Relaxed structures from a DFT study of B on Si's site next to C on Si's site in SiC (P63mc); 4H polytype, on the Si site with 4 C at 1.88 to 1.89 Å

They can include metastable forms, forms that only their symmetry keeps from distorting, and reference structures, such as a clean host or a free molecule. Many lattices were held, and may come from another functional. Learned potentials proposed many of the starting structures, and made any amorphous part.

A supercell with the defect (1 B, 81 C and 78 Si atoms, charge +1), relaxed in r2SCAN:
160
Lattice="-6.1558 10.6622 0 7.6948 -2.6655 -10.0772 -12.3116 -5.3311 0" pbc="T T T"
Si 0.09 -5.352 -10.051
Si -3.053 -5.336 -10.076
Si -1.524 -2.679 -10.073
Si 1.566 -2.656 -10.062
Si 4.614 -2.654 -10.072
Si -6.167 0.04 -10.062
Si -3.063 0.004 -10.066
Si 0.029 -0.017 -10.07
Si -7.653 2.657 -10.061
Si -0.06 5.334 -10.064
Si 3.056 5.332 -10.074
Si -1.582 2.604 -10.036
C -4.653 2.742 -10.018
B -3.065 5.75 -9.927
C -4.625 2.675 -8.39
C -3.071 5.362 -8.339
C -6.152 -5.325 -8.193
C -3.073 -5.328 -8.189
C -7.692 -2.655 -8.193
C -4.615 -2.665 -8.191
C -1.539 -2.663 -8.187
C 1.541 -2.652 -8.182
C 4.62 -2.653 -8.191
C -9.236 0.002 -8.188
C -6.15 0.007 -8.189
C -3.077 -0.003 -8.191
C 0.003 0.001 -8.186
C 3.081 0.013 -8.192
C -10.77 2.668 -8.193
C -7.698 2.669 -8.184
C -1.546 2.665 -8.182
C 1.533 2.67 -8.19
C -6.157 5.342 -8.183
C 0.001 5.337 -8.189
Si -4.614 -6.218 -7.564
Si -3.077 -3.555 -7.554
Si -6.155 -3.549 -7.562
Si 0 -3.543 -7.551
Si -7.697 -0.884 -7.553
Si -4.616 -0.894 -7.554
Si -1.536 -0.888 -7.553
Si 4.617 -0.879 -7.564
Si -9.237 1.778 -7.556
Si -6.15 1.792 -7.598
Si -3.098 1.781 -7.604
Si 0.001 1.779 -7.552
Si 3.08 1.787 -7.555
Si -7.695 4.447 -7.555
Si 1.535 4.446 -7.558
Si -4.601 4.462 -7.646
Si -1.552 4.467 -7.604
Si -3.075 7.125 -7.567
Si 0.001 7.115 -7.562
Si 1.545 -0.875 -7.548
C -7.704 -6.221 -5.676
C -6.158 -3.557 -5.667
C -3.081 -3.559 -5.655
C -9.229 -3.547 -5.655
C -10.775 -0.888 -5.665
C -7.691 -0.889 -5.656
C -4.617 -0.903 -5.655
C -1.541 -0.888 -5.659
C 1.542 -0.88 -5.654
C -12.313 1.778 -5.668
C -9.233 1.775 -5.662
C -6.141 1.782 -5.692
C -3.097 1.777 -5.698
C -0.003 1.779 -5.663
C -10.775 4.438 -5.67
C -7.7 4.443 -5.66
C -4.609 4.437 -5.721
C -1.552 4.449 -5.698
C -6.161 7.114 -5.657
C -3.081 7.106 -5.674
Si -6.166 -5.338 -5.074
Si -7.689 2.662 -5.052
Si -4.615 2.672 -5.058
Si -1.55 2.67 -5.065
Si -6.153 5.33 -5.057
Si -3.082 5.329 -5.059
Si -0.007 5.329 -5.055
Si -9.227 -5.324 -5.03
Si -10.772 -2.663 -5.037
Si -7.685 -2.667 -5.02
Si -4.62 -2.685 -5.028
Si -1.548 -2.663 -5.026
Si -9.234 -0.003 -5.038
Si -6.149 -0.001 -5.041
Si -3.083 -0.004 -5.042
Si -0.001 0.003 -5.034
Si -10.774 2.662 -5.044
Si -9.243 5.327 -5.036
Si -4.619 8.001 -5.039
Si -1.539 7.998 -5.047
C -12.317 -0.007 -3.163
C -7.687 2.651 -3.159
C -4.615 2.67 -3.164
C -1.544 2.661 -3.168
C -12.338 5.305 -3.202
C -6.165 5.329 -3.159
C -3.085 5.333 -3.163
C -9.22 -5.329 -3.131
C -10.766 -2.669 -3.149
C -7.672 -2.678 -3.109
C -4.625 -2.712 -3.117
C -9.23 -0.011 -3.147
C -6.144 -0.013 -3.144
C -3.085 -0.013 -3.146
C 0.003 -0.002 -3.146
C -13.852 2.665 -3.149
C -10.777 2.657 -3.149
C -9.256 5.313 -3.129
C -7.715 7.996 -3.127
C -4.622 7.998 -3.15
Si -7.662 -4.468 -2.491
Si -10.765 -4.445 -2.517
Si -12.31 -1.784 -2.53
Si -9.22 -1.79 -2.513
Si -6.121 -1.79 -2.475
Si -3.114 -1.795 -2.479
Si -13.851 0.889 -2.533
Si -10.775 0.876 -2.529
Si -7.687 0.873 -2.524
Si -4.612 0.895 -2.524
Si -1.54 0.883 -2.527
Si -9.228 3.528 -2.526
Si -15.393 3.552 -2.517
Si -12.312 3.565 -2.538
Si -6.154 3.552 -2.529
Si -3.075 3.558 -2.532
Si -10.839 6.151 -2.524
Si -7.716 6.214 -2.519
Si -4.625 6.219 -2.526
Si -6.166 8.882 -2.515
C -10.733 -4.446 -0.623
C -12.295 -1.781 -0.631
C -9.179 -1.809 -0.62
C -6.011 -1.827 -0.56
C -13.829 0.923 -0.634
C -10.773 0.887 -0.63
C -7.678 0.866 -0.627
C -4.606 0.91 -0.626
C -1.53 0.883 -0.63
C -9.214 3.509 -0.629
C -15.397 3.555 -0.621
C -6.153 3.558 -0.631
C -3.061 3.573 -0.633
C -12.27 3.676 -0.613
C -11.048 5.746 -0.611
C -7.771 6.214 -0.623
C -4.638 6.224 -0.629
C -9.358 8.846 -0.565
C -6.189 8.877 -0.622
C -13.675 6.121 -0.547
Si -13.841 -2.662 -0.004
Si -15.394 0.022 -0.002
Si -12.307 -0.002 -0.001
Si -4.607 2.688 -0.001
Si -18.454 5.327 -0.002
Si -6.185 5.333 0
